Simulation summary

Compound	Symmetry	System	Theory	Remark	Net moment [μB per atom]
trigonal CrWCN	P3m1	(11-20) surface plane, film 4.2 angstroms in thickness	GGA-PBEsol	-	0.09
SrNiF4	Cmc21	(010) surface, 21.5 Å film	r²SCAN	not the ground state	0.33
cubic cesium potassium uranium bromide CsKUBr6	F-43m	-	PBEsol+U	-	0.22
monoclinic MnFe3PtNi3 intermetallic	Cm	-	HISS	not the ground state	2.06
rhombohedral zinc rhenium fluoride ZnReF6	R-3	(11-20) surface plane, film 7.8 angstroms in thickness	r²SCAN	-	0.38
monoclinic scandium manganese gallium carbide Sc2Mn2Ga2C	C2/m	(010) surface plane, film 6.6 angstroms in thickness	r²SCAN	-	0.84
tetragonal Ag2FeCuAs2O8	P-4	-	GGA-PBEsol	-	0.36
Fe4Co3	-	(001) film, about 10 Å thick ({100} on the underlying cubic axes), with Cr for the outermost Fe	MS-B86bl	-	2.42